At the DFT (r2SCAN) level, Ruddlesden–Popper O₇Ru₂Sr₃ in I4/mmm (under biaxial strain of +2% in the (110) plane, other dimensions fixed) shows an average distance from each atom to its closest neighbor of 2.152 angstrom, a shortest Sr–X distance (X in the first shell) of 2.538 angstrom and a longest Sr–neighbour distance in the first coordination sphere of 2.850 angstrom.

According to DFT-PBEsol, AgIrRh4Ni2Al8 in Imm2 has a D(E) averaged from about 0.4 eV below to about 0.4 eV above E_F of 0.432 states/eV per atom.

According to hybrid DFT (HSE06), In₂Ti₂O₇ (indium titanium oxide) in C2/m has a calculated minimum direct energy gap of 4.884 eV.

According to hybrid DFT (HSE06), MnV₅B₈ (manganese vanadium boride) in C2 (under biaxial strain of -1.5% in the (100) plane, other dimensions fixed) has a calculated electronic band gap of 0.00 eV.

According to DFT (r2SCAN), Sr₂LaFe₃O₉ (strontium lanthanum iron oxide) in P-3m1 ((0001) plane strained biaxially by +1%) has an atomic volume of 11.6 A^3/atom.

At the DFT-PBEsol level, intermetallic Sr₂CuAuIn₄ in Amm2 (remark: doubtful) shows a D(E) averaged from about 0.2 eV below to about 0.2 eV above E_F of 0.412 states/eV per atom.

At the DFT-PBEsol level, InGaMgO₄ (indium gallium magnesium oxide) in R3m ((0001) plane strained biaxially by +1.6%) shows an average electron effective mass of 0.24 m_e.

At the DFT (r2SCAN) level, Ce2FeNiN in P4/mmm shows a min. optical phonon freq. at Γ (imag. as negative) of -70.08 1/cm.

At the LDA+SOC level, MnFe₂MgN (manganese iron magnesium nitride) in P4/mmm shows a magnetic moment per atom of 0.64 μ_B/atom.

According to hybrid DFT (HSE06), intermetallic GdPd₂In₃ in P6/mmm has an E_form of -0.69 eV atom⁻¹.

At the DFT-PBEsol level, Ti3HfO in Pm-3m shows a Voigt-Reuss-Hill Poisson ratio ν_VRH of 0.280, a longitudinal wave speed c_L in a polycrystal of 5.856 km s⁻¹, a polycrystalline shear wave velocity of 3.239 km s⁻¹ and a θ_D from the mean sound velocity of 439.5 K.

At the DFT-PBEsol level, CaCrF₆ (calcium chromium fluoride) in R-3 shows a D(E) averaged from about 0.2 eV below to about 0.2 eV above E_F of 0.942 states/eV per atom, a spin polarization around the Fermi energy of 100 %, a modulus of rigidity (Hill average) of 13.19 GPa, an E_VRH of 23.71 GPa, an elastic tensor component C11 of 23.08 GPa and an elastic tensor component C12 of -13.32 GPa.